Pd2 Ti1 (112) [#139]
functional: r2SCAN meta-GGA
vacuum work function: 4.09 eV

Sc6 Se1 Te2 (101) [#12]
functional: r2SCAN meta-GGA
vacuum work function: 3.03 eV

Al1 Ca2 Zn7 (112) [#115]
functional: r2SCAN meta-GGA
vacuum work function: 3.81 eV

Co3 Ni2 (01-15) [#166]
functional: r2SCAN meta-GGA
vacuum work function: 5.01 eV

HgCo2S4 [Fd-3m], (311) surface, no spin
functional: r²SCAN+rVV10
vacuum work function: 5.11 eV

Ca1 Pb7 (110) [#225]
functional: r2SCAN meta-GGA
vacuum work function: 3.68 eV

Ag2 Au2 In1 (11-3) [#15]
functional: r2SCAN meta-GGA
vacuum work function: 4.53 eV

La1 Pd2 Sb2 (100) [#129]
functional: r2SCAN meta-GGA
vacuum work function: 4.15 eV

Ca1 Mo1 O3 (100) [#62]
functional: r2SCAN meta-GGA
vacuum work function: 3.71 eV

ZrCuSn [Pnma], (010) surface
functional: r2SCAN meta-GGA
vacuum work function: 4.23 eV

NbSe4 [P4/mcc], (110) surface
functional: r2SCAN meta-GGA
vacuum work function: 4.20 eV

Bi1 Pt2 Tl1 (11-20) [#187]
functional: r²SCAN+rVV10
vacuum work function: 4.45 eV

O1 Sn3 Ti5 (0001) [#193]
functional: r2SCAN meta-GGA
vacuum work function: 3.41 eV

CaNbO3 [Pnma], (121) surface
functional: r2SCAN meta-GGA
vacuum work function: 2.97 eV

YFe2Si2 [I4/mmm], (116) surface
functional: r2SCAN meta-GGA
vacuum work function: 3.99 eV

In4 Li2 Nd3 (112) [#12]
functional: r2SCAN meta-GGA
vacuum work function: 3.57 eV